DFT results

## C11H9N5S (P-1)
r2SCAN+rVV10 shifted to the HSE06 gap results
refractive index n at 6° from [100] (λ = 589 nm): 1.58
RI at 589 nm (vibration direction 39° from b): 2.01
principal refractive index at 589 nm (axis inclined 35° to c): 2.46

## CsSbCl4 (C2/m)
r2SCAN+rVV10 shifted to the HSE06 gap results
principal refractive index at 589 nm (axis inclined 56° to c): 1.90
refractive index n at 30° from [100] (λ = 589 nm): 2.03
refractive index n along [010] at λ = 589 nm: 2.06

## SrAgSb (P63/mmc)
r2SCAN+rVV10 shifted to the HSE06 gap results
n_o(589 nm): 4.54
index of refraction for c-polarized light (589 nm): 4.32

## BaCu(SO4)2 (P-1)
r2SCAN shifted to the HSE06 gap results
RI at 589 nm (vibration direction 54° from b): 1.64
principal refractive index at 589 nm (axis inclined 32° to c): 1.70
refractive index n at 13° from [100] (λ = 589 nm): 1.72

## In2CrPuO8 (Cmmm)
r2SCAN shifted to the HSE06 gap results
n_a(589 nm): 2.79
refractive index n along [010] at λ = 589 nm: 2.21
index of refraction for c-polarized light (589 nm): 3.03

## suanite (dimagnesium diborate)
r2SCAN shifted to the HSE06 gap results
refractive index n along [010] at λ = 589 nm: 1.59
refractive index n at 30° from [100] (λ = 589 nm): 1.63
principal refractive index at 589 nm (axis inclined 45° to c): 1.66
experimental value: refractive index = 1.639 (suanite, at 589 nm, biaxial crystal)

## Si(PO4)(OH) (C2/c)
r2SCAN shifted to the HSE06 gap results
refractive index n at 5° from [100] (λ = 589 nm): 1.64
principal refractive index at 589 nm (axis nearly normal to the ab plane): 1.65
refractive index n along [010] at λ = 589 nm: 1.68

## Cu2CmO4 (I41/a)
r2SCAN shifted to the HSE06 gap results
n_o(589 nm): 3.07
index of refraction for c-polarized light (589 nm): 4.21

## LaMnGaO5 (Pbam)
r2SCAN+U shifted to the HSE06 gap results
n_a(589 nm): 2.18
refractive index n along [010] at λ = 589 nm: 2.35
index of refraction for c-polarized light (589 nm): 2.27

## Tl2PtU3O12 (R-3m)
r2SCAN shifted to the HSE06 gap results
n_o(589 nm): 2.23
index of refraction for c-polarized light (589 nm): 2.34

## InSb3S6 (Cmc21)
r2SCAN+rVV10 shifted to the HSE06 gap results
n_a(589 nm): 3.82
refractive index n along [010] at λ = 589 nm: 3.42
index of refraction for c-polarized light (589 nm): 3.74

## ordered NaMg0.5Zn0.5Bi (Ibam)
r2SCAN+rVV10 shifted to the HSE06 gap results
n_a(589 nm): 4.26
refractive index n along [010] at λ = 589 nm: 4.35
index of refraction for c-polarized light (589 nm): 4.31

## Na3CdSbSe4 (P21/c)
r2SCAN+rVV10 shifted to the HSE06 gap results
refractive index n along [010] at λ = 589 nm: 2.54
RI (589 nm, ⊥ bc plane): 2.77
index of refraction for c-polarized light (589 nm): 2.85

## KMnNpTe3 (P21/m)
r2SCAN+rVV10 shifted to the HSE06 gap results
refractive index n at 34° from [100] (λ = 589 nm): 2.50
refractive index n along [010] at λ = 589 nm: 3.30
principal refractive index at 589 nm (axis inclined 49° to c): 3.69

## Ca2BiAt (R-3m)
r2SCAN+rVV10 shifted to the HSE06 gap results
n_o(589 nm): 3.44
index of refraction for c-polarized light (589 nm): 3.33

## K6ZnS4 (P63mc)
r2SCAN+rVV10 shifted to the HSE06 gap results
n_o(589 nm): 1.96
index of refraction for c-polarized light (589 nm): 1.95